First-principles data

## Al2ScSi (#119), (100)-oriented surface, 3.9 Å film
HISS results
work function: 3.95 eV

## CoMo6Pt (#123)
PBEsol results
density of states within about 0.4 eV of the Fermi level: 1.009 states/eV per atom

## Hf2In3Zr (#65), (010)-oriented surface, 6.6 Å film
SOGGA results
work function: 3.93 eV

## AlMnV4 (#123), Ti at the vanadium position (next to 4 Al, 1 Mn and 9 V), 1 in 16
r²SCAN results
lattice constant a: 2.964 Å
lattice constant c: 8.993 Å
mean distance from the doped site to its 14 nearest neighbours: 2.802 Å
change in volume per atom: 1.106 %

## Bi2GeMnS6 (#146), neutral antisite Mn on the Bi sublattice (site 2 of 2), 30-atom cell, from the pure elements
r²SCAN results
remark: not the ground state; doubtful: the cells may differ in a second way, such as a distortion that only some of them made, so their differences needn't come from the stated change
formation energy: -0.93 eV

## Mo5V2 (#12)
r²SCAN results
shortest distance between two atoms: 2.668 Å

## Co7Mn3 (#123)
MEAM (force field) results
remark: not the ground state
elastic constant C44: 85.00 GPa
Poisson's ratio (Hill average): 0.333
longitudinal speed of sound in a polycrystal: 5.690 km/s
transverse speed of sound in a polycrystal: 2.846 km/s
elastic Debye temperature: 423.9 K

## In3Al2As5 (C2/m), neutral In vacancy (site 2 of 2), 30-atom cell, from the pure elements
PBEsol results
formation energy: 1.44 eV

## Cl5NiRb2 (#107)
PET-OMat-S (machine-learned potential) results
shear modulus (Hill average): 5.80 GPa
Young's modulus (Hill average): 14.80 GPa
elastic constant C11: 18.04 GPa
elastic constant C12: 7.12 GPa
elastic constant C13: 8.35 GPa
elastic constant C33: 15.59 GPa

## Ti5Ni4P4 (P-1), Pt substituting for Ni, 1 in 8
r2SCAN+rVV10 results
substitution energy: 0.30 eV

## Al5Co2 (#194), Cu at the Al position (next to 6 Al and 6 Co), 1 in 20
r²SCAN results
density of states within about 0.4 eV of the Fermi level: 0.370 states/eV per atom

## GeMg4O8Sn (#8)
HSE06 results
remark: doubtful: the cell and its end members may not have kept one structure
energy of mixing from Mg2GeO4 and Mg2SnO4 in the Cmc21 structure: 9.667 meV/atom